First-principles data

Ge7C (Pm) was studied in PBEsol, where its formation energy equals 0.3 eV per atom.
SnGeS3 (P-31m) was studied in r2SCAN+rVV10, where its density equals 4.161 g/cc, its average nearest-neighbor distance equals 2.330 angstrom, its a-axis lattice constant equals 6.387 angstrom, its unit-cell edge length c equals 6.494 angstrom and its average distance from the S site to its first coordination shell equals 2.220 angstrom. Measurements on SnGeS3 (monoclinic, P21/c) find a density of 3.879 g/cm³ (calculated from X-ray cell).